DFT results

| formula | system | method | remark | result |
|---|---|---|---|---|
| the reaction MoH(CO)2* → MoH(CO)* + CO* on Mo(110) | - | r2SCAN+rVV10//rev-vdW-DF2 | this method puts whole depositions too far uphill | reaction energy (each species adsorbed separately) 0.37 eV |
| Si0.5Ge0.5(100)(2×1) with one Cl per dimer atom | etch step (*Si)GeCl3 → *SiCl + GeCl2(g) (GeCl2 leaving; once the site has reacted with 2 Cl2), at a site where one Ge atom starts bonded to Cl at 2.17, Cl at 2.17, Cl at 2.17, Si at 2.52 Å, 1.22 nm² cell | HSE06-D3(BJ)//r2SCAN+rVV10 with a ωB97M-V cluster correction | r2SCAN+rVV10 missed its lab check on desorption; includes the strain of a crowded layer; one random arrangement of the alloy | reaction energy (to the separated products) -0.31 eV; desorption energy of the gaseous product 0.45 eV |
| reaction tmm* → CH2C(CH)CH2* + H* on Ru(10-11) | tmm: trimethylenemethane | r2SCAN+rVV10//rev-vdW-DF2 | not checked against measurements | reaction energy (each species adsorbed separately) -0.21 eV |
| elementary step *Co(tmeda)Cl2 + *AlI3 → *Co(tmeda)Cl + *AlClI3 on CoAl(110) (Al/Co-terminated) | tmeda: tetramethylethylenediamine | r2SCAN+rVV10//rev-vdW-DF2 | this method puts whole depositions too far uphill; the energy of spin polarization is rev-vdW-DF2's; an adsorbate has partly split; the slab's lower magnetic state isn't used | reaction energy (each species adsorbed separately) 0.02 eV |
| SiFCH3(ads) → CH3(ads) + SiF(ads) on hexagonal MoSi2(10-11) (Si termination) | - | rev-vdW-DF2 | not checked against measurements | reaction energy (each species adsorbed separately) -0.11 eV |
| CH3NCH2(ads) → CH3NCH(ads) + H(ads) on the Cu(111) surface | - | r2SCAN+rVV10//rev-vdW-DF2 | not checked against measurements | reaction energy (each species adsorbed separately) 0.17 eV |
| the reaction AlCl3* → AlCl2* + Cl* on Al-terminated γ-TiAl(110) | - | r2SCAN+rVV10//rev-vdW-DF2 | this method puts whole depositions too far uphill; the slab's lower magnetic state isn't used | reaction energy (each species adsorbed separately) 0.22 eV |
| reaction Mo((CH3)3CN)2(CH3NCH2)(N(CH3)2)* → Mo((CH3)3CN)2(N(CH3)2)* + CH3NCH2* on Si-terminated Mo3Si(110) | - | RPBE//rev-vdW-DF2 | this method puts whole depositions too far uphill | reaction energy (each species adsorbed separately) -0.89 eV |
| H–N bond scission of NH* to H* + N* over the Si termination of CoSi2(111) | - | RPBE//rev-vdW-DF2 | not checked against measurements; the surface itself rearranges | reaction energy (each species adsorbed separately) 0.84 eV |
| the reaction Al(CH3)3* + TaF5* → Al(CH3)3F* + TaF4* on Al-terminated Al3Ta(110) | - | r2SCAN+rVV10//rev-vdW-DF2 | this method puts whole depositions too far uphill | reaction energy (each species adsorbed separately) 0.16 eV |
| bare TiN(100) slab | reaction [C6H6N]* + MoO2Br2 → Br* + [C6H6N]MoO2Br at a full inhibitor layer of aniline (bound by aniline → C6H6N* + ½ H2; 4.5 per nm²), 1.78 nm² cell | rev-vdW-DF2//r2SCAN+rVV10 | not checked against measurements; in the adsorbed product the ligand only bridges to the surface; other bonds change too | reaction energy (from the separated reactants to the adsorbed products) 0.79 eV |
| the reaction Ir(MeCp)(cod)* → Ir(MeCp)* + cod* on Ir(211) | cod: 1,5-cyclooctadiene | r2SCAN+rVV10//rev-vdW-DF2 | this method puts whole depositions too far uphill | reaction energy (each species adsorbed separately) -1.58 eV |
| Si(100)-(2×1) surface with every surface dimer terminated by one H per atom | etch step H(g) → H (on its neighbour Ge), with the surface's Si-Ge parted (the first reaction of H• near the Si-Ge back bond of (*Ge)2(*GeH)SiH; Ge in place of three of the site's Si neighbours), 1.18 nm² cell | HSE06-D3(BJ)//r2SCAN+rVV10 with a CCSD(T) cluster correction | not checked against measurements | reaction energy (from the separated reactants to the product) -0.74 eV |
| F-terminated amorphous SiO2 (4.1 F nm⁻²) | reaction F* + BuSH → SBu* + HF (BuSH = butanethiol), 1.45 nm² cell | optB88-vdW//r2SCAN+rVV10 | not checked against measurements; one patch of a glass that a learned potential made; the slab has a lower form | reaction energy (from the separated reactants to the adsorbed products) 0.10 eV; reaction energy (from the separated reactants to the separated products) 0.40 eV; desorption energy of the gaseous product 0.30 eV |
| formation of cyclo[CCCHCHCH]* and H* from cyclo[CCHCHCHCH]* on the Rh(211) facet | - | optB88-vdW//rev-vdW-DF2 | not checked against measurements | reaction energy (each species adsorbed separately) 0.27 eV |
| Si3H8* dissociation into SiH3SiH2SiH2* and H* on the Si-terminated C49-TiSi2(021) surface (a < c < b) | - | r2SCAN+rVV10//rev-vdW-DF2 | not checked against measurements; an adsorbate has partly split | reaction energy (each species adsorbed separately) -0.83 eV |